Computed values

r2SCAN+rVV10 gives a free-standing (100) film of 6 cation layers cut from non-polar orthorhombic (Pbcn) HfO2 (indexed on a 4.9 × 5.7 × 5.2 Å cell, with 2 H2O taken up on each face per 30 Å² cell) (remark: not checked against measurements) a cation layer 1–2 spacing change vs. bulk (layer 1 at surface, avg. of both sides) of 0.4 %, a cation layer 2–3 spacing change vs. bulk (layer 1 at surface, avg. of both sides) of 0.0 % and a cation layer 3–4 spacing change vs. bulk (layer 1 at surface, avg. of both sides) of 0.1 %.
r2SCAN+rVV10 gives a free-standing (-111) film of 5 cation layers cut from monoclinic (P21/c) ZrO2 (with 1 H2O taken up on each face per 44 Å² cell) (remark: not checked against measurements) a cation layer 1–2 spacing change vs. bulk (layer 1 at surface, avg. of both sides) of 0.1 % and a cation layer 2–3 spacing change vs. bulk (layer 1 at surface, avg. of both sides) of 0.2 %.
r2SCAN+rVV10 predicts that a T-phase (P42/nmc) Hf0.5Zr0.5O2 (100) film with 8 layers of metal ions and vacuum on both sides (3 H2O adsorbed on each side of the slab per 37 Å² cell, Hf and Zr on alternating planes, indexed to a 3.6 × 3.6 × 5.2 Å bulk cell) (remark: not checked against measurements; it may have no barrier to the lower form; only metastable) has a cation layer 1–2 spacing change vs. bulk (layer 1 at surface, avg. of both sides) of -16.1 %, a cation layer 2–3 spacing change vs. bulk (layer 1 at surface, avg. of both sides) of 11.6 %, a cation layer 3–4 spacing change vs. bulk (layer 1 at surface, avg. of both sides) of -6.0 % and a cation layer 4–5 spacing change vs. bulk (layer 1 at surface, avg. of both sides) of 5.2 %.
r2SCAN+rVV10 gives an unsupported ultrathin film of rutile-phase GeO2 (P42/mnm) consisting of 6 cation planes parallel to (101) (2×1 slab, coverage of 1 NH3 per 46 Å² on each face) (remark: not checked against measurements) a cation layer 1–2 spacing change vs. bulk (layer 1 at surface, avg. of both sides) of -1.6 %, a cation layer 2–3 spacing change vs. bulk (layer 1 at surface, avg. of both sides) of 0.6 % and a cation layer 3–4 spacing change vs. bulk (layer 1 at surface, avg. of both sides) of -0.2 %.
r2SCAN+rVV10 predicts that a free-standing (101) film of 6 cation layers cut from rutile (P42/mnm) TiO2 (2×1 cell, with 1 H2O taken up on each face per 50 Å² cell) (remark: not checked against measurements) has a cation layer 1–2 spacing change vs. bulk (layer 1 at surface, avg. of both sides) of -3.5 %, a cation layer 2–3 spacing change vs. bulk (layer 1 at surface, avg. of both sides) of 2.8 % and a cation layer 3–4 spacing change vs. bulk (layer 1 at surface, avg. of both sides) of -1.9 %.